DFT results

compound  space group  system  functional  remark  result
19H-SiC  P3m1  +2.4% biaxial strain in the (0001) plane  CHGNet 0.3.0+D3(BJ) (machine-learned potential)  -  total energy per atom referenced to zero strain 12.41 meV per atom; mean in-plane stress (negative in compression) 8.447 GPa
silicon(IV) oxide  Pna2$_1$  +3% uniaxial strain along [001]  MACE-MPA-0 (machine-learned potential)  -  total energy per atom referenced to zero strain 2.861 meV per atom; uniaxial stress (tension positive) 1.942 GPa
ordered ZnS$_{0.625}$Se$_{0.375}$  P3m1  +2% biaxial strain in the (0001) plane, other dimensions held  Stillinger-Weber (force field)  -  total energy per atom referenced to zero strain 9.584 meV per atom; mean in-plane stress (negative in compression) 3.534 GPa
trigonal GST225  -  +0.5% uniaxial strain along [1-100]  rev-vdW-DF2  -  total energy per atom referenced to zero strain 0.141 meV per atom; uniaxial stress (tension positive) 0.313 GPa
TaSrP$_2$Cl  Ima2  +1.2% biaxial strain in the (001) plane  DFT-PBEsol  -  total energy per atom referenced to zero strain 2.430 meV per atom; mean in-plane stress (negative in compression) 1.463 GPa
Li$_2$HOI  Pnma  +1.8% shear strain between [100] and [010]  RPBE  -  total energy per atom referenced to zero strain 0.095 meV per atom; shearing stress 0.082 GPa
Al$_3$P$_2$As  P3m1  +6.75% shear strain between [1-100] and [11-20]  GFN1-xTB (tight binding)  -  total energy per atom referenced to zero strain 11.67 meV per atom; shearing stress 2.574 GPa
C40 chromium disilicide  P6$_2$22  +3% uniaxial strain along [0001]  SevenNet-0 (machine-learned potential)  -  total energy per atom referenced to zero strain 5.536 meV per atom; uniaxial stress (tension positive) 4.846 GPa
polar orthorhombic hafnium(IV) oxide  Pca2$_1$  +1.5% biaxial strain in the (001) plane  DFT-PBEsol  -  total energy per atom referenced to zero strain 6.854 meV per atom; mean in-plane stress (negative in compression) 6.856 GPa
GeSi$_2$O$_6$  C222  +2% uniaxial strain along [100]  rigid-ion Morse (force field)  -  total energy per atom referenced to zero strain 2.192 meV per atom; uniaxial stress (tension positive) 2.379 GPa
SnGe$_2$O$_6$  C2  +2.4% biaxial strain in the (001) plane, other dimensions held  TPSS  -  total energy per atom referenced to zero strain 2.146 meV per atom; mean in-plane stress (negative in compression) 1.162 GPa
lanthanum gadolinium oxide  P3m1  -2% biaxial strain in the (0001) plane  MACE-MPA-0 (machine-learned potential)  -  total energy per atom referenced to zero strain 9.691 meV per atom; mean in-plane stress (negative in compression) -5.154 GPa
AuNaCs$_2$Cl$_6$  I4/mmm  +2.4% biaxial strain in the (110) plane, other dimensions held  MACE-MPA-0+D3(BJ) (machine-learned potential)  -  total energy per atom referenced to zero strain 4.354 meV per atom; mean in-plane stress (negative in compression) 0.859 GPa
ordered RuGe$_{0.75}$Sn$_{0.25}$  R3  +2.4% biaxial strain in the (0001) plane, other dimensions held  vdW-DF-cx  -  total energy per atom referenced to zero strain 20.94 meV per atom; mean in-plane stress (negative in compression) 8.559 GPa
ordered In$_{0.6}$Al$_{0.4}$P  I-4m2  -2% biaxial strain in the (001) plane  PET-OMat-S (machine-learned potential)  -  total energy per atom referenced to zero strain 6.239 meV per atom; mean in-plane stress (negative in compression) -2.108 GPa
InSc$_2$YN$_4$  P2/m  +4.5% shear strain between [100] and [010]  RPBE  doubtful: it includes the strain energy of another functional's geometry  total energy per atom referenced to zero strain 10.74 meV per atom
Na2HgI4  I-4  -2% biaxial strain in the (001) plane  PET-OMat-S (machine-learned potential)  -  total energy per atom referenced to zero strain 0.972 meV per atom; mean in-plane stress (negative in compression) -0.173 GPa
InGa3Sb4  P3m1  +3% biaxial strain in the (0001) plane, other dimensions held  DFT-PBE  -  total energy per atom referenced to zero strain 17.13 meV per atom; mean in-plane stress (negative in compression) 2.680 GPa
PbSi$_3$C$_2$Ge$_2$  Cmm2  -3% uniaxial strain along [001]  PET-MAD-S 1.6 (machine-learned potential)  -  total energy per atom referenced to zero strain 4.795 meV per atom; uniaxial stress (tension positive) -3.064 GPa
GaAl2  P-3m1  +4.5% shear strain between [1-100] and [0001]  MACE-MPA-0 (machine-learned potential)  -  total energy per atom referenced to zero strain -0.918 meV per atom; shearing stress 0.064 GPa
SnZrSrBaO$_6$  F-43m  -2% biaxial strain in the (001) plane  DFT (LDA)  -  total energy per atom referenced to zero strain 13.84 meV per atom; mean in-plane stress (negative in compression) -8.322 GPa
MgZnO2  P3m1  +1% biaxial strain in the (0001) plane  LAK  -  total energy per atom referenced to zero strain 1.698 meV per atom; mean in-plane stress (negative in compression) 2.321 GPa
Pb2GeSi5  Cm  -1% uniaxial strain along [010]  PET-OMAD-S (machine-learned potential)  -  total energy per atom referenced to zero strain 0.520 meV per atom; uniaxial stress (tension positive) -0.711 GPa
wurtzite InSb  P63mc  -0.5% biaxial strain in the (11-20) plane  DFT-PBE  -  total energy per atom referenced to zero strain 0.380 meV per atom; mean in-plane stress (negative in compression) -0.348 GPa